Simulation summary

HISS gives Nb2Ta3 (C2/m) a near-Fermi-level density of states (DOS, window half-width ≈ 0.2 eV) of 0.989 states/eV per atom.
PBEsol predicts that Hf3TiRh2 (P4mm) has a near-Fermi-level density of states (DOS, window half-width ≈ 0.2 eV) of 0.705 states/eV per atom.
HISS gives Rh₇Co (Fm3̄m, #225) (remark: not the ground state) a near-Fermi-level density of states (DOS, window half-width ≈ 0.2 eV) of 0.568 states/eV per atom, a spin polarization ratio near the Fermi energy of 12.12 %, an arithmetic mean of the Voigt and Reuss shear moduli of 150.4 GPa, a Young's modulus (Voigt–Reuss–Hill average) of 379.5 GPa, an elastic tensor component C11 of 409.7 GPa and an elastic tensor component C12 of 192.9 GPa.
LDA (VWN) predicts that MoTi₅ (Cmmm, #65) (on the lattice of V5Mo) has a near-Fermi-level density of states (DOS, window half-width ≈ 0.2 eV) of 1.405 states/eV per atom.
r²SCAN predicts that Al₂PdIr₂FeTi₂ (P4̄m2, #115) has a near-Fermi-level density of states (DOS, window half-width ≈ 0.2 eV) of 0.423 states/eV per atom, a spin polarization ratio near the Fermi energy of 29.96 % and a highest spin magnetic moment among all atomic sites of 1.619 μ_B.
r2SCAN-L predicts that Pd₂InAu (P4mm, #99) has a near-Fermi-level density of states (DOS, window half-width ≈ 0.2 eV) of 0.357 states/eV per atom.
HSE06 predicts that Cu₂TiCa (P4/mmm, #123) has a near-Fermi-level density of states (DOS, window half-width ≈ 0.2 eV) of 0.482 states/eV per atom, a spin polarization ratio near the Fermi energy of -10.68 % and a highest spin magnetic moment among all atomic sites of 0.572 μ_B.
LDA gives AlAgRu₄Mo₂ (R3̄m, #166) (-1.2% uniaxial strain along [0001]) a near-Fermi-level density of states (DOS, window half-width ≈ 0.2 eV) of 0.368 states/eV per atom.
r2SCAN+rVV10 predicts that MnBaPF (P4/nmm, #129) has a near-Fermi-level density of states (DOS, window half-width ≈ 0.2 eV) of 0.345 states/eV per atom, a spin polarization ratio near the Fermi energy of -50.69 % and a highest spin magnetic moment among all atomic sites of 4.245 μ_B.
MS-B86bl gives Ir₂CaO₆ (P3̄1m, #162) a near-Fermi-level density of states (DOS, window half-width ≈ 0.2 eV) of 0.607 states/eV per atom, a spin polarization ratio near the Fermi energy of 63.24 % and a highest spin magnetic moment among all atomic sites of 0.577 μ_B.
r2SCAN+SOC gives Mg2PtAg (P4/mmm) a near-Fermi-level density of states (DOS, window half-width ≈ 0.2 eV) of 0.307 states/eV per atom and an average band velocity magnitude at E_F of 8.164 10⁵ m/s.
HSE06 predicts that Zn₂Y₃Si (P4/mmm, #123) (on the lattice of Y3Zn2Ga) has a near-Fermi-level density of states (DOS, window half-width ≈ 0.2 eV) of 0.433 states/eV per atom.
OFR2 predicts that ordered VW₀.₅Mo₀.₅ (Fm3̄m, #225) (on the lattice of Ta2WMo) has a near-Fermi-level density of states (DOS, window half-width ≈ 0.2 eV) of 1.071 states/eV per atom and an average band velocity magnitude at E_F of 4.535 10⁵ m/s.
PBEsol gives LaRh3Al2 (P6/mmm) a near-Fermi-level density of states (DOS, window half-width ≈ 0.2 eV) of 0.542 states/eV per atom, an arithmetic mean of the Voigt and Reuss shear moduli of 77.47 GPa, a Young's modulus (Voigt–Reuss–Hill average) of 198.2 GPa, an elastic tensor component C11 of 251.9 GPa, an elastic tensor component C12 of 76.18 GPa and an elastic tensor component C13 of 107.5 GPa.
optB88-vdW gives NiAlW₂ (Pmm2, #25) a near-Fermi-level density of states (DOS, window half-width ≈ 0.2 eV) of 0.912 states/eV per atom and an average band velocity magnitude at E_F of 2.651 10⁵ m/s.
BEEF-vdW gives MoAg₂BaS₄ (I222, #23) (remark: not the ground state) a near-Fermi-level density of states (DOS, window half-width ≈ 0.2 eV) of 0.063 states/eV per atom, a spin polarization ratio near the Fermi energy of 20.71 % and a highest spin magnetic moment among all atomic sites of 1.450 μ_B.